Computed values

O5 Sb1 Ta1(100) surface (P-1); r2SCAN; surface energy per unit area 1.08 J/m²
Ba1 Mg2 Si2(001) surface (I4/mmm); r2SCAN; surface energy per unit area 0.83 J/m²
Ba1 K1 Pt1(010) surface (Cmcm); PBE; surface energy per unit area 0.11 J/m²
W1 Zr1(110) surface (Pm-3m); PBE; surface energy per unit area 1.89 J/m²
Be1 Nd1 Si1(10-13) surface (P63/mmc); r2SCAN; surface energy per unit area 1.56 J/m²
Cs3SrSnCl7 (I4mm), (110) surface; r²SCAN+rVV10; surface energy per unit area 0.21 J/m²
ZrPt (Pmma), (001) surface; r²SCAN+rVV10; surface energy per unit area 1.96 J/m²
Ca1 H1 Ru1 Si1(103) surface (P4/nmm); r²SCAN+rVV10; surface energy per unit area 1.31 J/m²
Cs5Ca2Sn2Cl13 (I4mm), (001) surface, another cut; r²SCAN+rVV10; surface energy per unit area 0.16 J/m²
As2 Ce1 Cs1 Rh5(001) surface (P4/mmm), different surface termination; PBE; surface energy per unit area 0.47 J/m²
Ga2 Os1(101) surface (Fddd); r²SCAN+rVV10; surface energy per unit area 2.15 J/m²
B2 Ir3 La1(10-1) surface (C2/m); r2SCAN; surface energy per unit area 1.47 J/m²
Li1 N2 P1(100) surface (Pna21); r2SCAN; surface energy per unit area 2.08 J/m²
Ba1 Pt1 Sr1(111) surface (F-43m); PBE; surface energy per unit area 0.37 J/m²
Cu1 Ni1 Y2(110) surface (Pm-3m), nonmagnetic calculation; r2SCAN; surface energy per unit area 1.14 J/m²
N2 Pa1(210) surface (Fm-3m); r²SCAN+rVV10; surface energy per unit area 0.47 J/m²
MgZn2-type ScRe2(0001) surface; PBE; surface energy per unit area 2.53 J/m²
Sn7 Th10(10-11) surface (P-31m); PBE; surface energy per unit area 1.11 J/m²
La3 N1 Sn1(211) surface (Pm-3m); r²SCAN+rVV10; surface energy per unit area 1.11 J/m²
Be1 K2 O2(001) surface (P21/c); r²SCAN+rVV10; surface energy per unit area 0.46 J/m²
N1 O1 W1(100) surface (P21/c); r2SCAN; surface energy per unit area 1.21 J/m²
CsCl-type LaIn(210) surface (Pm-3m); r²SCAN+rVV10; surface energy per unit area 1.17 J/m²
Ca1 Ga1 Si1(101) surface (I41md); r2SCAN; surface energy per unit area 0.83 J/m²
Zr5Sn4 (P63/mcm), (10-10) surface; r2SCAN; surface energy per unit area 1.42 J/m²